Simulation summary

[rSCAN] Mg₃B₅C [Amm2, orthorhombic]: density of states within about 0.2 eV of the Fermi energy = 0.141 states/eV per atom
[DFT-LDA] Ag₅NiSn₂ [Pmm2, orthorhombic], +2% uniaxial strain along [100], other dimensions held: density of states within about 0.2 eV of the Fermi energy = 0.351 states/eV per atom, stress along the uniaxial loading direction (positive for tension) = 3.563 GPa
[DFT-LDA] CaMn₂SbBi [P3m1, trigonal], +1.6% uniaxial strain along [11-20], other dimensions held (remark: doubtful): density of states within about 0.2 eV of the Fermi energy = 0.483 states/eV per atom
[DFT (PBEsol)] CdTiH₃F₃ [Pmmm, orthorhombic], +1.2% uniaxial strain along [010]: density of states within about 0.2 eV of the Fermi energy = 0.131 states/eV per atom, electron spin polarization in an energy window around EF = 63.63 %, maximum site-projected spin moment = 0.323 μB, E_strain = 1.044 meV per atom, stress along the uniaxial loading direction (positive for tension) = 2.382 GPa
[DFT (PBEsol)] FeCoGa2 [P4/mmm], -3.6% uniaxial strain along [110], other dimensions held: density of states within about 0.2 eV of the Fermi energy = 0.716 states/eV per atom, average electron speed at the Fermi level = 2.735 10⁵ m/s, electron spin polarization in an energy window around EF = -48.31 %, maximum site-projected spin moment = 0.449 μB, stress along the uniaxial loading direction (positive for tension) = -14.72 GPa
[DFT (PBE)] CuSn₄ [I4/mmm, tetragonal], on the lattice of CuIn4: density of states within about 0.2 eV of the Fermi energy = 0.518 states/eV per atom
[PW91] MgLuIn₃Tl₃ [P-4m2, tetragonal]: density of states within about 0.2 eV of the Fermi energy = 0.515 states/eV per atom
[DFT (PBE)] V₂O₃ [R-3m, rhombohedral]: density of states within about 0.2 eV of the Fermi energy = 0.418 states/eV per atom
[DFT (PBEsol)] α-Ti [P63/mmc]: density of states within about 0.2 eV of the Fermi energy = 1.108 states/eV per atom, average electron speed at the Fermi level = 2.684 10⁵ m/s
[SCAN] SnPb₄Ge₅ [I-4m2, tetragonal]: density of states within about 0.2 eV of the Fermi energy = 0.163 states/eV per atom
[DFT (PBEsol)] NaSb [Fd-3m, cubic]: density of states within about 0.2 eV of the Fermi energy = 0.566 states/eV per atom
[DFT (PBEsol)] RuNbO₄ [Cmmm, orthorhombic], +2.4% biaxial strain in the (100) plane, other dimensions held: density of states within about 0.2 eV of the Fermi energy = 0.664 states/eV per atom, electron spin polarization in an energy window around EF = -13.92 %, maximum site-projected spin moment = 0.226 μB, E_strain = 23.34 meV per atom, ⟨σ∥⟩ (tension positive) = 13.65 GPa
[DFT (PBEsol)] Na2LiMnF6 [Fm-3m]: density of states within about 0.2 eV of the Fermi energy = 0.424 states/eV per atom, electron spin polarization in an energy window around EF = 100 %, maximum site-projected spin moment = 3.625 μB
[DFT (PBE)] Y₃ScCu₄ [Im-3m, cubic], +3% biaxial strain in the (001) plane, other dimensions held: density of states within about 0.2 eV of the Fermi energy = 0.691 states/eV per atom, E_strain = 17.72 meV per atom, ⟨σ∥⟩ (tension positive) = 4.455 GPa
[SCAN] PtCdPb [Imma, orthorhombic]: density of states within about 0.2 eV of the Fermi energy = 0.348 states/eV per atom
[DFT (PBEsol)] TiNbMo₂ [C2/m, monoclinic], +3% shear strain between [001] and [010]: density of states within about 0.2 eV of the Fermi energy = 1.079 states/eV per atom, average electron speed at the Fermi level = 4.668 10⁵ m/s, E_strain = 3.471 meV per atom, τ_shear = 2.301 GPa
[r2SCAN meta-GGA] ZrNbW₂N₄ [Pmm2, orthorhombic], -1.5% biaxial strain in the (001) plane, other dimensions held: density of states within about 0.2 eV of the Fermi energy = 0.227 states/eV per atom, ⟨σ∥⟩ (tension positive) = -13.07 GPa
[r2SCAN meta-GGA] W₄MoN₅ [P-6m2, hexagonal], -1% uniaxial strain along [0001]: density of states within about 0.2 eV of the Fermi energy = 0.527 states/eV per atom, E_strain = 1.916 meV per atom, stress along the uniaxial loading direction (positive for tension) = -5.585 GPa
[DFT (PBEsol)] MnFeCo3Ni3 [P-4m2]: density of states within about 0.2 eV of the Fermi energy = 1.163 states/eV per atom, maximum site-projected spin moment = 2.753 μB
[rSCAN] MnTiPSb [P3m1, trigonal], at 2 GPa: density of states within about 0.2 eV of the Fermi energy = 0.440 states/eV per atom, average electron speed at the Fermi level = 3.549 10⁵ m/s, electron spin polarization in an energy window around EF = -1.33 %, maximum site-projected spin moment = 3.032 μB
[r2SCAN meta-GGA] La2PdSi6 [Amm2]: density of states within about 0.2 eV of the Fermi energy = 0.328 states/eV per atom
[r2SCAN meta-GGA] ZrVN₂ [R-3m, rhombohedral]: density of states within about 0.2 eV of the Fermi energy = 0.488 states/eV per atom, average electron speed at the Fermi level = 4.259 10⁵ m/s
[RPBE] SiC [Pmma, orthorhombic], at 4 GPa: density of states within about 0.2 eV of the Fermi energy = 0.189 states/eV per atom, average electron speed at the Fermi level = 8.311 10⁵ m/s
[DFT (PBE)] CoAgB₂ [Amm2, orthorhombic]: density of states within about 0.2 eV of the Fermi energy = 0.438 states/eV per atom, average electron speed at the Fermi level = 2.838 10⁵ m/s
[DFT-LDA] MoSi2-type Ti₂Pd: density of states within about 0.2 eV of the Fermi energy = 0.669 states/eV per atom, average electron speed at the Fermi level = 4.000 10⁵ m/s
[AM05] B2 LiAu, +3% biaxial strain in the (111) plane: density of states within about 0.2 eV of the Fermi energy = 0.231 states/eV per atom, average electron speed at the Fermi level = 11.34 10⁵ m/s, E_strain = 12.87 meV per atom, ⟨σ∥⟩ (tension positive) = 4.382 GPa
[GFN1-xTB (tight binding)] TiMoS4 [Pm]: density of states within about 0.2 eV of the Fermi energy = 0.621 states/eV per atom, Voigt–Reuss–Hill shear modulus = 18.31 GPa, Young's modulus (Voigt–Reuss–Hill average) = 48.96 GPa, ν_VRH = 0.337
[DFT (PBEsol)] Hf₂W₃N₅ [I4/mmm, tetragonal] (remark: doubtful): density of states within about 0.2 eV of the Fermi energy = 0.387 states/eV per atom
[vdW-DF] SiSCl₂ [C2/m, monoclinic]: density of states within about 0.2 eV of the Fermi energy = 0.256 states/eV per atom
[LDA (VWN)] 1T-MnTe₂: density of states within about 0.2 eV of the Fermi energy = 0.765 states/eV per atom, average electron speed at the Fermi level = 3.572 10⁵ m/s, electron spin polarization in an energy window around EF = -18.07 %, maximum site-projected spin moment = 2.937 μB; vs experimental value: MnTe2 (cubic, Pa-3): ordered moment = 5 μB (for Mn, 4.2 K)
[optB88-vdW] V₃Fe₃Sn₂ [P-6m2, hexagonal], +4.5% uniaxial strain along [0001]: density of states within about 0.2 eV of the Fermi energy = 0.875 states/eV per atom, electron spin polarization in an energy window around EF = 11.19 %, maximum site-projected spin moment = 2.116 μB
[DFT-LDA] TaWGe2Si2 [Amm2]: density of states within about 0.2 eV of the Fermi energy = 0.253 states/eV per atom